First-principles data

r²SCAN predicts that DyCeS3 (Pnma, No. 62) has a C11 of 109 GPa, a C12 of 57.0 GPa, a C13 of 62.2 GPa, a C22 of 153 GPa, a C23 of 51.0 GPa and a C33 of 109 GPa.

r²SCAN predicts that Rb2TlCuF6 (Fm-3m) has a minimum Cu–F interatomic distance of 1.98 Å, a minimum Tl–F interatomic distance of 2.39 Å and a minimum Rb–F interatomic distance of 3.10 Å.

r²SCAN gives Ba2AgAuZn (P21/m) an ε2^inter(3 eV) of 5.2 and an ε2^inter(5 eV) of 3.9.

r2SCAN+U predicts that SnFeSr2O6 (P4/mmm, No. 123) has a CIELAB lightness L* of 42, an a* of 4, a CIE b* of -11 and a CIELAB chroma C* of 11.

r²SCAN gives Ga3Ag12Mg (P4/mmm, No. 123) a C11 of 106 GPa, a C12 of 89.7 GPa, a C13 of 89.4 GPa, a C33 of 103 GPa, a C44 of 42.7 GPa and a C66 of 41.3 GPa.

r2SCAN+U predicts that MnCs4F6 (R-3c, No. 167) has an electron effective mass in the ab plane of 0.52 m_0 and a conduction-band effective mass along c of 0.50 m_0.

r2SCAN+rVV10 gives C16H14I2N2 (P21/c, No. 14) a distance to the convex hull of 288 meV atom⁻¹, a cohesive energy (E_coh) of 4.90 eV per atom, a theoretical density of 2.05 g cm⁻³ and a formation energy per atom including spin-orbit coupling of 0.056 eV per atom.

r²SCAN gives cobalt(III) selenide (R-3c, No. 167) a CIELAB lightness L* of 77, an a* of 2, a CIE b* of 1 and a CIELAB chroma C* of 2.